Computed values

Q: What does r2SCAN give for Y3Ni2Ru4Sn5 (Immm, orthorhombic)?
A: The average volume per atom is 19.5 Å³ per atom.